DFT results

EAM (force field) run on AuPt₇ in Fm3̄m finished: bulk modulus B = 267 GPa